Computed values

Calculations on Cl substituting for Si at the (131) twin boundary in C54 TiSi2 (one solute atom per 0.73 nm², with a the shortest axis and c the longest) with RPBE (remark: not checked against measurements) yield a segregation energy at the most stable site, relative to a substitutional site in bulk TiSi$_2$ (negative = favorable segregation) of -0.37 eV.